[r2SCAN] Zr₂LiO₂ [R3̄m]: bulk elastic modulus = 115 GPa
[r2SCAN+rVV10] MgLiAs [F4̄3m]: shear modulus = 41 GPa, Young modulus = 98 GPa
[r2SCAN] TaTiC₂ [R3̄m]: ΔHf = -0.88 eV/atom
[r2SCAN] Hf₃ScC₄ [R3̄m]: atomic volume = 12.6 A^3/atom
[r2SCAN+rVV10] RhNi₁₁Sr₈ [P3̄m1] (remark: the magnetic order is undecided): highest magnetic moment on any atom = 0.42 μB, volume magnetization μ0M = 0.06 T, Fermi-level spin polarization magnitude = 20 %, FM stabilisation energy against the most favourable competing order = 2 meV per magnetic atom
[r2SCAN+rVV10] Be₄CdTe₅ [Cmc2₁]: crystallographic density Dx = 5.34 g cm⁻³, E_compound − E_competing phases = 28 meV per atom, cohesive energy of the solid = 3.38 eV/atom
[r2SCAN] Ti₉Bi₄O₁₈ [P1̄], neutral O vacancy: change in net magnetic moment per vacancy = 0.00 μB
[r2SCAN] Ru₈Ba₇O₃₂ [P1]: crystallographic density Dx = 4.59 g cm⁻³, density of states at the Fermi energy = 0.29 per eV per atom